Relaxed structures from a DFT study of interstitial O near the interface of amorphous Al2O3 on amorphous SiO2

They can include metastable forms and reference structures, such as a clean host or a free molecule. Learned potentials proposed many of the starting structures, and made any amorphous part.

A periodic cell (Al52O149Si35, charge -1, net moment 1 μB), relaxed in r2SCAN:
236
Lattice="11 0 0 0 11 0 0 0 24.3453" pbc="T T T"
Al 2.301 8.732 0.006
Al 5.282 1.012 0.142
Al 2.47 2.959 0.131
Si 7.066 7.419 0.118
O 4.121 8.69 0.218
O 1.005 2.013 0.349
O 2.96 6.174 0.271
Si 8.869 5.194 0.39
O 4.041 2.208 0.508
Al 5.979 4.813 0.555
O 2.473 10.412 0.637
Al 0.945 0.29 0.796
Al 10.48 2.863 0.849
O 9.37 1.61 1.137
O 7.629 4.381 1.124
O 6.045 6.566 1.109
Al 9.768 7.825 1.135
O 8.002 8.394 1.07
O 9.467 6.116 1.622
O 1.822 8.066 1.585
O 5.117 0.23 1.743
Al 4.08 9.788 1.745
O 2.578 3.732 1.758
Al 2.337 6.384 1.892
O 5.398 4.162 2.061
Al 4.118 3.01 2.174
O 10.856 3.61 2.399
Al 8.465 1.334 2.546
O 10.426 8.657 2.465
O 0.625 10.931 2.512
O 5.526 8.649 2.563
Al 7.243 9.197 2.614
O 7.438 10.914 2.739
Al 5.362 6.858 2.818
Al 1.264 9.247 2.833
O 1.12 5.614 2.896
Al 7.089 4.189 2.995
Al 10.268 5.236 2.98
O 7.056 2.344 3.118
Al 1.466 3.764 3.189
O 3.636 6.534 3.166
O 3.042 9.863 3.168
Al 5.861 0.944 3.269
O 4.398 2.087 3.634
O 8.72 4.462 3.689
O 1.654 2.072 3.848
O 8.041 8.316 3.843
Al 0.329 0.946 3.933
O 9.588 1.412 3.92
O 6.315 5.743 3.864
Al 10.104 8.118 4.14
O 10.078 6.393 4.292
O 2.721 4.16 4.417
O 0.917 8.553 4.399
O 5.424 10.869 4.645
Al 3.726 10.312 4.712
Al 3.024 5.841 4.786
Al 3.123 2.422 4.981
Al 9.371 2.517 5.302
O 10.893 3.36 5.362
Al 9.053 5.346 5.354
O 0.266 0.016 5.464
O 2.956 0.635 5.594
Al 7.729 8.395 5.611
O 3.342 8.855 5.64
O 9.567 8.898 5.628
Al 6.181 6.056 5.735
O 4.409 5.703 5.804
O 8.317 3.749 6.005
O 7.933 6.571 5.97
O 5.95 7.861 6.019
Al 1.519 8.335 6.039
O 2.019 6.595 6.123
O 7.753 10.213 6.066
Al 6.296 0.155 6.234
Al 9.546 10.609 6.28
Al 1.592 0.206 6.62
O 9.41 1.382 6.64
O 6.391 1.8 6.608
O 3.518 3.025 6.688
O 10.224 5.46 6.722
O 10.93 8.026 6.834
Al 4.569 8.59 6.849
Al 10.975 3.937 6.995
Al 7.1 3.246 7.142
O 6.135 4.717 7.057
Al 4.377 4.571 7.273
O 5.41 10.084 7.258
O 1.758 9.658 7.453
O 1.244 1.522 7.714
O 1.527 4.236 7.709
Al 1.897 5.932 7.793
Al 9.966 6.838 7.78
O 9.999 10.585 8.049
Al 10.466 1.349 8.268
Al 2.515 2.833 8.26
O 10.12 3.127 8.358
O 3.566 5.855 8.358
O 8.8 8.1 8.46
O 3.996 8.678 8.566
O 0.537 6.679 8.673
O 8.755 5.69 8.802
O 7.377 3.298 8.954
O 4.294 3.614 8.997
Al 5.663 9.572 8.973
Al 2.444 9.369 9.061
Al 8.914 9.72 9.104
O 7.284 10.364 9.258
Al 8.997 4.038 9.359
Al 7.785 7.017 9.397
O 6.252 7.898 9.63
O 5.033 0.053 9.774
Al 5.864 3.614 9.862
O 2.001 2.687 9.976
O 10.838 1.018 10.126
O 2.436 10.8 10.08
Al 3.781 5.31 10.153
O 5.671 5.255 10.438
O 1.916 5.368 10.365
Al 0.809 6.753 10.399
O 1.954 8.159 10.364
Al 6.663 0.581 10.51
O 9.53 9.826 10.718
Al 1.576 1.196 10.799
O 8.294 1.173 10.881
O 9.795 4.12 10.906
Si 9.661 0.363 11.13
O 5.937 2.363 11.136
O 7.852 6.755 11.14
O 4.082 6.847 11.16
Al 5.927 6.945 11.232
Al 4.034 10.776 11.19
O 10.425 7.199 11.283
Al 1.654 3.867 11.373
Si 2.992 7.934 11.67
O 3.433 4.032 11.8
O 3.707 9.284 12
O 5.859 10.853 11.974
O 3.156 0.962 12.148
O 0.973 2.277 12.203
O 7.604 3.948 12.246
Si 9.117 7.029 12.176
Si 9.19 4.237 12.398
Si 6.475 2.904 12.628
O 10.189 0.543 12.655
O 0.968 4.821 12.713
O 2.049 7.264 12.788
O 6.086 7.733 12.806
O 9.278 5.692 13.077
O 8.659 8.206 13.185
Si 10.785 1.921 13.282
O 9.736 3.113 13.394
Si 3.779 3.949 13.392
Si 6.163 0.194 13.525
O 6.944 1.628 13.515
O 5.384 3.771 13.458
Si 1.706 5.895 13.627
Si 3.31 1.054 13.773
Si 7.156 8.373 13.815
O 3.159 2.628 14.132
O 3.14 5.25 14.136
O 4.738 0.458 14.245
O 6.973 9.973 14.156
O 2.211 0.145 14.526
O 0.165 1.65 14.819
O 0.731 6.37 14.81
O 7.087 7.672 15.274
Si 1.077 0.579 15.594
O 0.238 10.321 16.112
Si 10.987 6.488 16.215
O 9.8 5.401 16.44
O 10.326 7.953 16.435
O 1.773 1.28 16.848
Si 6.874 7.804 16.858
O 5.399 7.25 17.233
Si 10.677 9.31 17.235
O 1.117 6.27 17.341
O 7.08 9.384 17.31
O 8.165 1.163 17.622
O 7.798 6.696 17.595
O 1.704 3.725 17.696
Si 8.845 5.486 17.757
O 3.211 8.312 17.897
O 8.193 3.984 17.955
O 9.438 9.947 18.031
Si 1.849 2.195 18.149
Si 7.957 10.559 18.074
Si 1.857 5.217 18.291
O 3.414 5.669 18.283
Si 4.215 7.092 18.287
O 0.716 8.987 18.411
Si 8.018 2.498 18.608
O 3.288 1.962 18.861
O 9.764 6.014 18.988
Si 2.201 8.962 18.974
O 0.736 1.703 19.243
O 6.532 2.26 19.244
O 2.638 10.463 19.298
O 7.276 10.73 19.546
O 1.122 5.195 19.747
O 4.715 7.253 19.836
Si 3.329 0.755 19.945
O 9.06 2.434 19.875
Si 6.349 0.922 20.166
O 4.838 0.404 20.256
Si 10.675 5.72 20.293
O 2.297 8.027 20.292
Si 0.798 1.4 20.852
Si 3.649 7.528 21.042
O 9.725 4.708 21.113
O 2.386 1.206 21.211
O 10.961 0.123 21.348
Si 9.577 3.135 21.261
O 10.966 6.878 21.343
O 0.081 2.625 21.614
O 6.698 1.284 21.663
O 4.232 8.76 21.911
O 3.404 6.248 21.969
O 9.894 9.005 22.174
O 8.558 2.837 22.472
Si 10.998 7.885 22.591
Si 10.124 10.531 22.622
O 8.704 0.247 22.868
Si 7.712 1.517 22.883
O 1.505 8.399 22.882
O 2.529 4.037 23.163
Si 4.998 9.172 23.244
Si 3.467 5.336 23.309
O 6.372 8.303 23.344
O 5.158 10.733 23.352
O 5.016 4.866 23.515
O 7.979 6.236 23.806
O 10.481 7.334 24.014
O 10.917 10.503 24.017
O 6.81 1.768 24.191
O 9.997 4.231 24.209

A periodic cell (Al52O149Si35, charge -1, net moment 1 μB), relaxed in r2SCAN:
236
Lattice="11 0 0 0 11 0 0 0 24.3453" pbc="T T T"
Al 2.375 8.559 0.021
Al 5.312 0.946 0.146
Al 2.523 2.892 0.074
O 2.869 6.222 0.146
Si 7.156 7.415 0.139
O 4.202 8.601 0.247
O 1.067 1.941 0.34
Si 8.936 5.165 0.389
O 4.081 2.156 0.509
Al 6.016 4.796 0.521
O 2.525 10.282 0.648
Al 1.021 0.204 0.761
Al 10.534 2.811 0.814
O 9.409 1.579 1.127
O 7.671 4.362 1.095
O 6.097 6.544 1.066
Al 9.845 7.779 1.216
O 8.077 8.338 1.155
O 9.552 6.052 1.64
O 1.825 7.987 1.618
O 5.164 0.141 1.732
O 2.603 3.729 1.664
Al 2.347 6.296 1.83
Al 4.106 9.725 1.752
O 5.434 4.149 2.03
Al 4.141 3.017 2.169
O 10.906 3.576 2.36
Al 8.496 1.324 2.537
O 0.687 10.872 2.488
O 5.62 8.588 2.617
O 10.478 8.602 2.569
Al 7.327 9.153 2.707
Al 5.409 6.809 2.76
O 7.497 10.882 2.752
Al 1.287 9.175 2.868
Al 7.133 4.163 2.967
Al 10.311 5.169 3.022
O 1.206 5.545 2.954
O 3.685 6.468 3.029
O 7.076 2.316 3.079
Al 1.517 3.696 3.122
Al 5.91 0.886 3.242
O 3.094 9.763 3.209
O 4.434 1.99 3.56
O 8.752 4.401 3.696
O 6.386 5.736 3.802
Al 0.321 0.89 3.876
O 9.624 1.438 3.911
O 1.617 2.057 3.899
O 8.193 8.371 3.972
O 2.934 4.031 4.194
O 10.126 6.345 4.308
Al 10.122 8.085 4.282
O 0.957 8.541 4.485
Al 3.03 5.719 4.598
O 5.498 10.801 4.631
Al 3.804 10.273 4.731
Al 3.215 2.385 4.918
Al 9.409 2.514 5.329
O 10.831 3.541 5.381
Al 9.119 5.288 5.378
O 0.292 10.969 5.418
O 3.034 0.647 5.535
O 4.425 5.728 5.618
Al 6.204 6.047 5.672
Al 7.852 8.316 5.749
O 3.422 8.868 5.75
O 1.937 6.351 5.856
O 7.945 6.484 5.934
Al 1.813 8.091 5.917
O 9.743 8.661 5.951
O 8.342 3.724 6.063
O 7.858 10.145 6.087
Al 6.386 0.085 6.213
O 6.018 7.815 6.166
Al 9.633 10.489 6.347
Al 1.596 0.44 6.497
O 6.433 1.753 6.486
O 9.501 1.326 6.622
O 3.505 3.079 6.621
O 10.237 5.593 6.79
O 6.081 4.695 6.954
Al 4.629 8.547 7
Al 7.027 3.224 7.09
Al 0.006 4.03 7.052
Al 4.317 4.677 7.118
O 5.474 10.079 7.281
O 1.175 1.758 7.568
O 1.569 4.397 7.708
O 1.626 8.059 7.677
Al 1.803 6.179 7.812
O 1.81 10.287 7.765
O 3.627 6.1 8.11
Al 9.777 6.635 8.084
O 9.985 10.566 8.12
Al 10.453 1.38 8.246
Al 2.516 2.969 8.217
O 10.067 3.179 8.364
O 8.761 8.05 8.572
O 4.017 8.803 8.687
O 8.488 5.609 8.826
O 7.238 3.216 8.916
O 4.247 3.818 8.933
O 0.28 6.423 8.934
Al 5.626 9.708 9.036
Al 2.31 9.181 9.062
Al 8.872 9.72 9.178
O 7.266 10.443 9.309
Al 8.842 3.955 9.369
Al 7.609 6.995 9.458
O 6.204 8.025 9.73
O 5.008 0.236 9.785
Al 3.905 5.59 9.84
O 2.077 2.632 9.917
Al 5.783 3.679 9.865
O 10.831 1.093 10.099
O 2.158 5.34 10.153
O 2.346 10.696 10.161
O 5.748 5.399 10.281
Al 6.651 0.699 10.541
O 1.924 8.019 10.494
Al 0.794 6.53 10.633
Al 1.562 1.196 10.801
O 9.478 9.931 10.782
O 8.286 1.316 10.872
O 9.527 4.148 10.938
Si 9.64 0.479 11.118
Al 3.967 10.804 11.142
O 5.902 2.511 11.217
Al 1.831 3.905 11.235
O 4.111 6.846 11.197
O 7.816 6.835 11.198
Al 5.918 7.059 11.33
O 10.41 7.325 11.337
Si 3.028 7.949 11.732
O 3.8 9.291 11.947
O 3.412 3.877 11.959
O 5.877 10.905 11.97
O 3.062 0.925 12.178
O 0.972 2.457 12.15
O 0.984 5.271 12.241
Si 9.107 7.126 12.206
O 7.474 4.067 12.543
Si 9.061 4.319 12.466
O 10.211 0.691 12.622
Si 6.353 2.973 12.771
O 6.065 7.771 12.92
O 2.258 7.394 13.039
O 9.256 5.78 13.096
O 8.648 8.295 13.222
Si 10.815 2.058 13.254
O 9.789 3.263 13.428
Si 6.122 0.199 13.537
Si 3.637 3.818 13.538
O 6.851 1.659 13.582
Si 1.639 5.984 13.565
O 5.249 3.746 13.675
Si 3.235 0.935 13.808
Si 7.165 8.425 13.886
O 4.673 0.351 14.237
O 2.832 5.069 14.208
O 6.958 10.019 14.211
O 3.071 2.477 14.275
O 2.127 0.016 14.541
O 0.529 6.313 14.677
O 0.218 1.718 14.774
O 7.16 7.706 15.335
Si 1.014 0.573 15.577
Si 10.908 6.476 16.146
O 0.079 10.388 16.109
O 9.71 5.421 16.446
O 10.31 7.961 16.402
O 1.74 1.229 16.843
Si 6.854 7.813 16.901
O 1.095 6.223 17.206
O 5.364 7.244 17.177
Si 10.629 9.314 17.225
O 7.02 9.391 17.373
O 8.153 1.148 17.655
O 1.67 3.696 17.651
O 7.745 6.703 17.678
Si 8.809 5.501 17.798
O 3.179 8.3 17.863
O 8.187 3.986 18.009
Si 1.829 2.173 18.123
O 9.393 9.891 18.073
Si 7.931 10.547 18.118
Si 1.825 5.203 18.203
O 3.381 5.657 18.203
Si 4.182 7.076 18.233
O 0.712 9 18.368
Si 8.009 2.487 18.636
O 3.272 1.962 18.836
Si 2.192 8.97 18.946
O 9.757 6.046 19.002
O 0.721 1.702 19.233
O 6.522 2.26 19.272
O 2.643 10.467 19.259
O 7.272 10.732 19.598
O 1.115 5.22 19.673
O 4.694 7.226 19.778
Si 3.322 0.758 19.922
O 9.052 2.395 19.898
Si 6.337 0.925 20.197
O 4.824 0.409 20.262
Si 10.685 5.714 20.287
O 2.308 8.059 20.283
Si 0.79 1.373 20.834
Si 3.653 7.497 21.004
O 9.746 4.674 21.086
O 2.378 1.194 21.191
O 10.969 0.077 21.304
Si 9.579 3.108 21.272
O 0.002 6.819 21.39
O 0.073 2.577 21.632
O 6.673 1.288 21.698
O 3.385 6.179 21.876
O 4.305 8.645 21.935
O 9.925 8.961 22.175
O 8.556 2.825 22.487
Si 0.039 7.859 22.617
Si 10.146 10.498 22.594
O 8.724 0.222 22.823
Si 7.728 1.488 22.891
O 1.55 8.373 22.882
O 2.554 3.986 23.121
Si 3.45 5.314 23.244
Si 5.052 9.116 23.26
O 5.138 10.686 23.34
O 6.479 8.335 23.381
O 4.998 4.88 23.52
O 8.071 6.238 23.815
O 10.946 10.497 23.983
O 10.544 7.349 24.066
O 6.847 1.699 24.218
O 10.052 4.194 24.189

A periodic cell (Al52O149Si35, charge -1, net moment 1 μB), relaxed in r2SCAN:
236
Lattice="11 0 0 0 11 0 0 0 24.3453" pbc="T T T"
Al 2.372 8.572 0.019
Al 5.313 0.946 0.145
Al 2.523 2.889 0.073
O 2.874 6.214 0.149
Si 7.155 7.415 0.139
O 4.198 8.604 0.246
O 1.064 1.942 0.337
Si 8.935 5.166 0.389
O 4.083 2.156 0.507
Al 6.015 4.796 0.521
O 2.524 10.29 0.648
Al 1.017 0.207 0.763
Al 10.533 2.812 0.814
O 9.411 1.579 1.128
O 7.67 4.362 1.094
O 6.096 6.544 1.066
Al 9.845 7.78 1.215
O 8.077 8.339 1.154
O 9.551 6.054 1.639
O 1.826 7.991 1.614
O 5.166 0.142 1.732
O 2.603 3.722 1.665
Al 2.348 6.3 1.829
Al 4.108 9.726 1.753
O 5.433 4.149 2.029
Al 4.142 3.015 2.167
O 10.905 3.576 2.36
Al 8.497 1.324 2.537
O 0.686 10.873 2.49
O 5.619 8.589 2.615
O 10.479 8.602 2.568
Al 7.327 9.154 2.706
Al 5.408 6.81 2.76
O 7.498 10.883 2.752
O 1.206 5.546 2.95
Al 1.287 9.176 2.868
Al 7.133 4.164 2.967
Al 10.311 5.17 3.021
O 3.684 6.472 3.03
O 7.076 2.317 3.079
Al 1.518 3.696 3.121
Al 5.911 0.886 3.243
O 3.094 9.764 3.209
O 4.434 1.99 3.561
O 8.752 4.402 3.695
O 6.385 5.737 3.802
Al 0.321 0.891 3.878
O 9.623 1.439 3.912
O 1.617 2.058 3.9
O 8.193 8.372 3.972
O 2.932 4.033 4.195
O 10.128 6.345 4.308
Al 10.122 8.085 4.282
O 0.957 8.542 4.485
Al 3.03 5.721 4.598
O 5.498 10.801 4.631
Al 3.804 10.274 4.732
Al 3.214 2.386 4.918
Al 9.408 2.514 5.331
O 10.83 3.541 5.382
Al 9.119 5.288 5.378
O 0.292 10.97 5.419
O 3.034 0.648 5.535
O 4.425 5.729 5.618
Al 6.204 6.047 5.672
Al 7.852 8.317 5.749
O 3.422 8.869 5.75
O 1.936 6.352 5.856
O 7.945 6.484 5.933
Al 1.813 8.093 5.917
O 9.743 8.661 5.95
O 8.341 3.724 6.062
O 7.859 10.145 6.087
Al 6.387 0.085 6.213
O 6.018 7.816 6.165
Al 9.633 10.489 6.348
Al 1.597 0.442 6.498
O 6.433 1.754 6.485
O 9.5 1.325 6.623
O 3.505 3.08 6.621
O 10.237 5.593 6.791
O 6.08 4.696 6.954
Al 4.63 8.548 6.999
Al 7.026 3.224 7.09
Al 0.006 4.03 7.053
Al 4.317 4.678 7.118
O 5.475 10.079 7.281
O 1.174 1.76 7.568
O 1.569 4.398 7.708
O 1.626 8.059 7.677
Al 1.803 6.18 7.811
O 1.813 10.288 7.766
O 3.626 6.1 8.11
Al 9.777 6.635 8.084
O 9.986 10.566 8.12
Al 10.453 1.381 8.247
Al 2.516 2.97 8.217
O 10.067 3.179 8.365
O 8.761 8.05 8.572
O 4.017 8.803 8.687
O 8.488 5.609 8.826
O 7.237 3.216 8.916
O 4.247 3.818 8.933
O 0.28 6.423 8.934
Al 5.626 9.708 9.036
Al 2.31 9.181 9.061
Al 8.873 9.72 9.178
O 7.267 10.443 9.309
Al 8.841 3.955 9.369
Al 7.609 6.995 9.458
O 6.204 8.025 9.73
O 5.008 0.236 9.785
Al 3.905 5.59 9.84
O 2.077 2.632 9.918
Al 5.783 3.679 9.866
O 10.831 1.093 10.1
O 2.158 5.34 10.154
O 2.346 10.696 10.161
O 5.747 5.399 10.282
Al 6.652 0.699 10.541
O 1.924 8.019 10.494
Al 0.794 6.53 10.633
Al 1.562 1.196 10.801
O 9.478 9.931 10.782
O 8.286 1.316 10.872
O 9.526 4.148 10.938
Si 9.64 0.479 11.118
Al 3.967 10.804 11.142
O 5.902 2.511 11.217
Al 1.831 3.905 11.235
O 4.111 6.846 11.197
O 7.816 6.835 11.198
Al 5.918 7.058 11.33
O 10.411 7.325 11.337
Si 3.028 7.949 11.732
O 3.8 9.291 11.947
O 3.412 3.877 11.96
O 5.877 10.905 11.97
O 3.062 0.925 12.178
O 0.972 2.456 12.15
O 0.984 5.271 12.241
Si 9.107 7.126 12.207
O 7.474 4.067 12.544
Si 9.061 4.319 12.466
O 10.21 0.691 12.622
Si 6.353 2.973 12.771
O 6.065 7.77 12.92
O 2.259 7.394 13.039
O 9.256 5.78 13.097
O 8.648 8.295 13.222
Si 10.815 2.058 13.254
O 9.789 3.263 13.428
Si 6.122 0.199 13.537
Si 3.637 3.818 13.538
O 6.851 1.658 13.582
Si 1.639 5.984 13.565
O 5.249 3.745 13.676
Si 3.235 0.935 13.808
Si 7.165 8.425 13.886
O 4.672 0.351 14.237
O 2.832 5.069 14.208
O 6.958 10.019 14.211
O 3.071 2.477 14.275
O 2.127 0.015 14.54
O 0.53 6.313 14.677
O 0.218 1.718 14.775
O 7.159 7.706 15.335
Si 1.014 0.573 15.577
Si 10.909 6.475 16.147
O 0.079 10.387 16.109
O 9.711 5.42 16.446
O 10.311 7.96 16.403
O 1.741 1.228 16.843
Si 6.854 7.812 16.901
O 1.096 6.222 17.206
O 5.365 7.243 17.178
Si 10.63 9.313 17.225
O 7.021 9.39 17.373
O 8.154 1.147 17.655
O 1.671 3.695 17.651
O 7.746 6.703 17.678
Si 8.809 5.5 17.799
O 3.18 8.299 17.864
O 8.188 3.985 18.009
Si 1.83 2.171 18.123
O 9.394 9.89 18.074
Si 7.932 10.547 18.118
Si 1.826 5.202 18.204
O 3.382 5.656 18.203
Si 4.183 7.075 18.233
O 0.713 9.001 18.367
Si 8.01 2.487 18.636
O 3.273 1.96 18.835
Si 2.193 8.969 18.947
O 9.758 6.045 19.002
O 0.723 1.7 19.233
O 6.523 2.26 19.273
O 2.644 10.466 19.262
O 7.274 10.732 19.598
O 1.115 5.219 19.674
O 4.695 7.225 19.779
Si 3.323 0.757 19.923
O 9.053 2.394 19.898
Si 6.338 0.925 20.198
O 4.826 0.409 20.263
Si 10.686 5.714 20.287
O 2.308 8.057 20.283
Si 0.792 1.374 20.836
Si 3.653 7.495 21.005
O 9.746 4.674 21.085
O 2.381 1.194 21.192
O 10.972 0.077 21.308
Si 9.581 3.108 21.272
O 0.003 6.818 21.39
O 0.074 2.578 21.632
O 6.675 1.288 21.698
O 3.386 6.178 21.878
O 4.304 8.646 21.935
O 9.926 8.961 22.174
O 8.559 2.824 22.487
Si 0.04 7.858 22.616
Si 10.147 10.496 22.596
O 8.726 0.222 22.824
Si 7.73 1.487 22.891
O 1.55 8.374 22.881
O 2.556 3.983 23.119
Si 3.452 5.311 23.244
Si 5.051 9.117 23.26
O 5.139 10.686 23.339
O 6.477 8.335 23.381
O 5.001 4.878 23.517
O 8.071 6.239 23.814
O 10.945 10.493 23.986
O 10.545 7.348 24.066
O 6.849 1.698 24.219
O 10.051 4.196 24.189

A periodic cell (Al52O149Si35), relaxed in r2SCAN:
236
Lattice="11 0 0 0 11 0 0 0 24.3453" pbc="T T T"
Al 2.386 8.437 0.06
Al 5.299 0.97 0.163
Al 2.5 2.935 0.154
O 2.862 6.297 0.197
Si 7.128 7.402 0.154
O 4.212 8.601 0.292
O 1.078 1.941 0.411
Si 8.911 5.148 0.389
O 4.068 2.188 0.544
Al 6.008 4.805 0.558
O 2.503 10.236 0.66
Al 1.02 0.182 0.781
Al 10.525 2.797 0.84
O 9.386 1.578 1.143
O 7.657 4.342 1.116
O 6.099 6.541 1.133
O 8.06 8.344 1.147
Al 9.824 7.783 1.198
O 9.519 6.058 1.631
O 1.838 7.961 1.696
Al 4.014 9.777 1.729
O 5.111 0.172 1.762
O 2.627 3.781 1.765
Al 2.364 6.272 1.916
O 5.436 4.163 2.084
Al 4.157 3.01 2.192
O 10.908 3.57 2.381
Al 8.471 1.295 2.538
O 0.663 10.839 2.509
O 10.465 8.574 2.571
O 5.609 8.575 2.686
Al 7.296 9.144 2.677
Al 5.416 6.806 2.84
O 7.453 10.87 2.757
Al 1.263 9.149 2.915
Al 7.127 4.134 2.978
Al 10.312 5.181 2.979
O 1.161 5.559 2.983
O 7.06 2.297 3.113
Al 1.489 3.708 3.209
O 3.692 6.433 3.154
O 3.052 9.776 3.217
Al 5.874 0.886 3.266
O 4.411 2.042 3.629
O 8.755 4.389 3.667
Al 0.326 0.873 3.888
O 9.606 1.379 3.911
O 1.642 2.019 3.874
O 6.4 5.714 3.906
O 8.167 8.34 3.939
O 10.088 6.326 4.303
Al 10.077 8.061 4.256
O 2.759 4.082 4.427
O 0.885 8.529 4.553
Al 3.767 10.24 4.735
O 5.449 10.834 4.669
Al 3.053 5.77 4.762
Al 3.15 2.351 4.974
Al 9.402 2.447 5.311
O 10.855 3.418 5.346
Al 9.116 5.204 5.313
O 0.228 10.947 5.437
O 2.96 0.565 5.584
Al 6.216 5.986 5.746
Al 7.758 8.386 5.673
O 3.405 8.783 5.688
O 4.433 5.648 5.8
O 8.328 3.68 5.995
O 9.629 8.597 5.957
O 7.839 10.2 5.987
O 2.034 6.543 6.101
O 8.044 6.509 6.063
O 6.028 7.78 6.067
Al 1.618 8.284 6.124
Al 6.359 0.111 6.227
Al 9.594 10.519 6.328
Al 1.567 0.188 6.577
O 6.425 1.741 6.643
O 9.458 1.33 6.659
O 3.552 2.95 6.675
O 10.237 5.474 6.735
Al 4.641 8.53 6.888
Al 10.992 3.956 6.996
O 6.175 4.662 7.038
Al 7.131 3.188 7.155
Al 4.427 4.486 7.259
O 5.52 10.007 7.258
Al 9.444 6.903 7.38
O 1.718 9.637 7.413
O 0.104 7.739 7.586
O 1.241 1.497 7.684
O 1.572 4.199 7.665
Al 2.034 5.854 7.751
O 10.014 10.545 8.085
Al 2.543 2.78 8.241
Al 10.469 1.346 8.279
O 10.121 3.149 8.342
O 3.669 5.822 8.339
O 8.544 8.169 8.372
O 0.763 6.822 8.531
O 3.971 8.717 8.556
O 8.65 5.749 8.731
O 7.387 3.308 8.958
O 4.313 3.558 8.964
Al 2.427 9.415 9.044
Al 5.657 9.614 9.006
Al 8.867 9.73 9.121
Al 8.988 4.101 9.312
O 7.266 10.423 9.286
Al 7.685 7.046 9.418
O 6.172 7.949 9.693
O 5.012 0.108 9.753
O 1.962 2.715 9.938
Al 5.864 3.639 9.85
O 2.421 10.855 10.035
O 10.822 1.034 10.123
Al 3.762 5.328 10.163
O 1.83 5.431 10.202
O 5.634 5.282 10.427
Al 0.776 6.852 10.367
O 1.914 8.239 10.364
Al 6.647 0.641 10.519
O 9.503 9.845 10.725
Al 1.563 1.234 10.806
O 8.283 1.205 10.912
O 9.772 4.19 10.862
Si 9.645 0.385 11.138
O 5.927 2.401 11.126
O 7.787 6.762 11.142
O 10.326 7.245 11.144
O 4.015 6.865 11.172
Al 4.02 10.827 11.172
Al 1.565 3.927 11.285
Al 5.865 6.975 11.27
O 3.358 4.123 11.711
Si 2.952 7.992 11.669
O 3.701 9.326 11.97
O 5.82 10.913 11.966
O 3.097 0.993 12.117
Si 9.073 7.077 12.135
O 0.94 2.352 12.173
O 7.589 3.999 12.233
Si 9.176 4.29 12.365
O 10.205 0.575 12.65
Si 6.452 2.96 12.617
O 0.913 4.937 12.591
O 1.966 7.349 12.763
O 6.043 7.759 12.833
O 9.283 5.75 13.034
O 8.62 8.258 13.138
Si 10.77 1.969 13.272
Si 3.724 4.014 13.313
O 9.722 3.165 13.356
O 5.329 3.853 13.372
Si 6.122 0.247 13.522
O 6.895 1.69 13.521
Si 1.636 5.957 13.58
Si 3.262 1.107 13.747
Si 7.131 8.416 13.818
O 3.116 2.693 14.052
O 3.077 5.308 14.054
O 6.933 10.02 14.141
O 4.689 0.516 14.221
O 2.165 0.206 14.504
O 0.14 1.709 14.812
O 0.666 6.375 14.779
O 7.108 7.72 15.276
Si 1.041 0.626 15.594
O 0.212 10.361 16.107
Si 10.96 6.512 16.21
O 10.317 7.985 16.423
O 9.777 5.427 16.456
O 1.75 1.316 16.844
Si 6.873 7.837 16.864
O 5.391 7.285 17.213
Si 10.669 9.338 17.235
O 1.114 6.294 17.308
O 7.075 9.415 17.316
O 8.15 1.189 17.634
O 7.787 6.725 17.606
O 1.701 3.754 17.681
Si 8.831 5.512 17.782
O 3.212 8.348 17.905
O 8.183 4.01 17.986
O 9.434 9.973 18.038
Si 1.841 2.229 18.149
Si 7.953 10.584 18.086
Si 1.852 5.248 18.27
O 3.408 5.702 18.26
Si 4.213 7.121 18.274
O 0.715 9 18.401
Si 8.006 2.517 18.629
O 3.282 1.989 18.852
O 9.754 6.046 19.008
Si 2.196 8.993 18.979
O 0.728 1.752 19.251
O 6.523 2.278 19.274
O 2.609 10.501 19.295
O 7.275 10.746 19.561
O 1.121 5.227 19.728
O 4.715 7.264 19.825
Si 3.32 0.785 19.94
O 9.05 2.431 19.891
Si 6.337 0.93 20.181
O 4.824 0.411 20.25
Si 10.677 5.731 20.302
O 2.31 8.071 20.309
Si 0.793 1.407 20.851
Si 3.653 7.519 21.035
O 9.739 4.7 21.114
O 2.385 1.242 21.21
O 10.985 0.097 21.315
Si 9.563 3.133 21.277
O 10.982 6.857 21.382
O 6.664 1.27 21.692
O 0.049 2.591 21.657
O 3.382 6.204 21.919
O 4.274 8.674 21.977
O 9.92 8.992 22.189
O 8.518 2.857 22.478
Si 0.024 7.878 22.619
Si 10.147 10.528 22.599
O 8.73 0.261 22.828
Si 7.711 1.507 22.883
O 1.536 8.362 22.923
O 2.498 4.048 23.218
Si 3.426 5.355 23.292
Si 5.038 9.124 23.295
O 6.452 8.317 23.395
O 5.133 10.692 23.386
O 4.961 4.898 23.584
O 8.022 6.21 23.827
O 10.931 10.524 23.997
O 10.51 7.339 24.055
O 6.828 1.722 24.216
O 10.038 4.179 24.214
